Calculated properties

Task: estimate the PBEsol result for monoclinic Sr2SiO4 (space group P2_1/m).
Answer: V/N 14.6 Å³ per atom

Task: estimate the PBEsol result for orthorhombic MgHf2O5 (space group Cmcm).
Answer: V/N 13.2 Å³ per atom

Q: What does optPBE-vdW give for rhombohedral InSbGeTe4 (space group R3m)?
A: The V/N is 32.0 Å³ per atom.

Task: estimate the PBEsol result for monoclinic Cs4RuO4 (space group C2/m).
Answer: V/N 23.7 Å³ per atom

Task: estimate the PET-OMat-S (machine-learned potential) result for ZnSc2SnN4 (space group Pm).
Answer: V/N 14.3 Å³ per atom

Q: What does PET-OMat-S (machine-learned potential) give for tetragonal ordered MgSe0.5Te0.5 (space group I-42d)?
A: The V/N is 30.5 Å³ per atom.

Q: What does HSE06 give for monoclinic Pd2PtB2 (space group C2)?
A: The V/N is 12.0 Å³ per atom.

Task: estimate the MACE-MPA-0 (machine-learned potential) result for TaNb2VC2 (space group P3m1).
Answer: V/N 13.3 Å³ per atom

Task: estimate the PBEsol result for Pd3PtNi4Ge2Ti2 (space group I4mm).
Answer: V/N 13.7 Å³ per atom

Q: What does PET-OMat-S (machine-learned potential) give for Co2AlSi (space group P21)?
A: The V/N is 11.4 Å³ per atom.

Task: estimate the r²SCAN result for monoclinic Mg3Zn4Cd2Se9 (space group Cm).
Answer: V/N 25.1 Å³ per atom

Task: estimate the PBEsol result for monoclinic HfZrO3 (space group C2/m).
Answer: V/N 12.7 Å³ per atom